multilayer WSe2 with 5 layers in AbA-CaC-AbA-CaC-AbA registry, sites lettered from the bottom, anions in capitals
functional: r2SCAN+rVV10
remark: not checked against measurements
mean on-site electrostatic potential of layer 2 with respect to that of layer 1 (layers labeled from the bottom): 53.6 mV
interlayer electron transfer from layer 1 up to layer 2: -1.51 ×10¹² cm⁻²
mean on-site electrostatic potential of layer 3 with respect to that of layer 2 (layers labeled from the bottom): -46.2 mV
interlayer electron transfer from layer 2 up to layer 3: 1.48 ×10¹² cm⁻²
mean on-site electrostatic potential of layer 4 with respect to that of layer 3 (layers labeled from the bottom): 46.2 mV
interlayer electron transfer from layer 3 up to layer 4: -1.48 ×10¹² cm⁻²

a 5-layer stack of BN in Ab Bc Ab Ba Cb stacking, sites lettered from the bottom, anions in capitals
functional: HSE06 on r2SCAN+rVV10 geometries
remark: not checked against measurements
mean on-site electrostatic potential of layer 2 with respect to that of layer 1 (layers labeled from the bottom): 129.6 mV
mean on-site electrostatic potential of layer 3 with respect to that of layer 2 (layers labeled from the bottom): -111.4 mV
mean on-site electrostatic potential of layer 4 with respect to that of layer 3 (layers labeled from the bottom): -4.9 mV
mean on-site electrostatic potential of layer 5 with respect to that of layer 4 (layers labeled from the bottom): -132.0 mV

a 3-layer stack of WS2 in AbA BaB AbA stacking, sites lettered from the bottom, anions in capitals
functional: rev-vdW-DF2 with spin-orbit coupling
remark: not checked against measurements
mean on-site electrostatic potential of layer 2 with respect to that of layer 1 (layers labeled from the bottom): 8.0 mV
mean on-site electrostatic potential of layer 3 with respect to that of layer 2 (layers labeled from the bottom): -8.0 mV

a 3-layer stack of H-MoTe2 in AbA BcB AbA stacking, sites lettered from the bottom, anions in capitals
functional: rev-vdW-DF2
remark: not checked against measurements
mean on-site electrostatic potential of layer 2 with respect to that of layer 1 (layers labeled from the bottom): -43.4 mV
mean on-site electrostatic potential of layer 3 with respect to that of layer 2 (layers labeled from the bottom): 43.4 mV

a 5-layer stack of MoS2 in AbA BaB AbA BaB AbA stacking, sites lettered from the bottom, anions in capitals
functional: rev-vdW-DF2 with spin-orbit coupling
remark: not checked against measurements
mean on-site electrostatic potential of layer 2 with respect to that of layer 1 (layers labeled from the bottom): 8.6 mV
mean on-site electrostatic potential of layer 3 with respect to that of layer 2 (layers labeled from the bottom): 0.1 mV
mean on-site electrostatic potential of layer 4 with respect to that of layer 3 (layers labeled from the bottom): -0.1 mV
mean on-site electrostatic potential of layer 5 with respect to that of layer 4 (layers labeled from the bottom): -8.6 mV

6L MoSe2 (AbA/BcB/AbA/BcB/AbA/BcB), sites lettered from the bottom, anions in capitals
functional: r2SCAN+rVV10
remark: not checked against measurements
mean on-site electrostatic potential of layer 2 with respect to that of layer 1 (layers labeled from the bottom): -38.6 mV
interlayer electron transfer from layer 1 up to layer 2: 1.43 ×10¹² cm⁻²
mean on-site electrostatic potential of layer 3 with respect to that of layer 2 (layers labeled from the bottom): 46.5 mV
interlayer electron transfer from layer 2 up to layer 3: -1.54 ×10¹² cm⁻²
mean on-site electrostatic potential of layer 4 with respect to that of layer 3 (layers labeled from the bottom): -46.4 mV
interlayer electron transfer from layer 3 up to layer 4: 1.55 ×10¹² cm⁻²

4-layer stack of InSe in AbbA CaaC AccA CbbC stacking, sites lettered from the bottom, anions in capitals
functional: DFT (LDA)
remark: not checked against measurements
mean on-site electrostatic potential of layer 2 with respect to that of layer 1 (layers labeled from the bottom): 33.7 mV
mean on-site electrostatic potential of layer 3 with respect to that of layer 2 (layers labeled from the bottom): 0.0 mV
mean on-site electrostatic potential of layer 4 with respect to that of layer 3 (layers labeled from the bottom): -33.8 mV

3-layer stack of GaSe in AbbA BccB AbbA stacking, sites lettered from the bottom, anions in capitals
functional: rev-vdW-DF2
remark: not checked against measurements
mean on-site electrostatic potential of layer 2 with respect to that of layer 1 (layers labeled from the bottom): -15.1 mV
mean on-site electrostatic potential of layer 3 with respect to that of layer 2 (layers labeled from the bottom): 15.1 mV